Calculated properties

At the DD-RSH-CAM level, rhombohedral H4PbNCl3 in R3, #146 (at a pressure of 12 GPa) shows a computed smallest direct gap of 5.421 eV.
According to HSE06, tetragonal P$_{4}$SiSnZn$_{2}$ in I-4, no. 82 has a computed smallest direct gap of 2.186 eV.
At the HSE06 level, rhombohedral LiO$_{6}$ScSn$_{2}$ in R3, no. 146 (-2.4% axial strain in the [0001] direction) shows a computed smallest direct gap of 4.677 eV, an E$_{strain}$ of 4.149 meV atom⁻¹ and a uniaxial stress (+ tensile, − compressive) of -4.824 GPa.
At the HSE06+D3(BJ) level, monoclinic MoO$_{4}$S$_{4}$W$_{3}$ in Pm, no. 6 (-2% axial strain in the [100] direction) shows a computed smallest direct gap of 1.852 eV.